Q: What does HSE06 ΔSCF on r2SCAN+rVV10 geometries give for a surface Zn atom (bonded to 4 O; 1.3 Å below the adsorbate-free surface's top heavy atom) beside intact adsorbed iPrOH on (0001) face of wurtzite-structure ZnO after hydroxylation, carrying 5.6 OH bridges per nm² (0.92 nm⁻² coverage) (remark: the slab has an unscreened polarization field; the slab's own field lowers the top's lines by roughly 0.2 eV against the substrate's; its calibration, in a metal, may not carry over; at best metastable, as a reacted form is lower; a bond of the surface opens)?
A: The binding energy E$_b$ of the zinc 2p3/2 level with respect to the vacuum level of the surface without adsorbates (calibrated to one measured line) is 1024.80 eV.